Computed values

r²SCAN predicts that the (110) HfPd2In surface in P4/mmm (7.1 Å slab) has a DOS near EF (about ±0.2 eV) of 0.599 states/eV per atom.
r²SCAN predicts that a Vac_Pd× center (site 1 of 5) in Pd12NiSn3 in P4/mmm (32-atom host supercell, chemical potentials taken from the elemental phases) has a defect formation energy of 0.81 eV.
r²SCAN+SOC predicts that the (110) surface of TiTa2NbC4 in P4/mmm (11.0 Å film) has a vacuum work function of 3.61 eV.
rMS-RPBEl predicts that CaPtSi in P213 has a DOS near EF (about ±0.4 eV) of 0.267 states/eV per atom.